Calculated properties

CuAu-ordered InGaSb2
functional: PBE0
remark: doubtful: it includes the strain energy of another functional's geometry
mixing energy relative to InSb and GaSb in the F-43m structure: 18.81 meV/atom